Computed values

compound & space group & method & dNN(Co–Br) [Å] & dNN(Tl–Br) [Å] & dNN(Cs–Br) [Å] \\
\hline
CsTlCo2Br6 & C2/c, #15 & r2SCAN+U+rVV10 & 2.37 & 3.22 & 3.66 \\